Simulation summary

PET-MAD-S 1.6 (machine-learned potential) gives Sc3ZnAl2 (No. 123) an elastic stiffness coefficient c44 of 79.25 GPa, a Poisson's ratio νH in the Hill approximation of 0.235, a longitudinal acoustic velocity (polycrystalline average) of 6.074 km s⁻¹, a transverse acoustic velocity vT in polycrystalline form of 3.577 km s⁻¹ and a Debye temperature from elastic constants of 442.3 K.
PET-MAD-S 1.6 (machine-learned potential) predicts that Y2Se3 (R-3c) has an elastic stiffness coefficient c44 of 25.65 GPa, a Poisson's ratio νH in the Hill approximation of 0.341, a longitudinal acoustic velocity (polycrystalline average) of 4.350 km s⁻¹, a transverse acoustic velocity vT in polycrystalline form of 2.138 km s⁻¹ and a Debye temperature from elastic constants of 232.8 K.